DFT results

According to r²SCAN on r²SCAN+rVV10 geometries, a freestanding (111)-oriented monoclinic HfO2 (P21/c) thin film with a thickness of 6 cation layers (no adsorbates, 1 Ti_Hf per 49 Å² supercell, dopants in the outermost cation plane) (remark: the same calculation in r2SCAN+rVV10 missed its lab check) has a Ti segregation energy relative to the film centre (negative if favourable) of -0.313 eV per Ti.